{"formula": "Kr", "sg": "Im-3m", "xc": "PET-OMat-S (machine-learned potential)", "remark": "doubtful: it includes the strain energy of another functional's geometry", "E − E_hcp [meV per atom]": 0.61}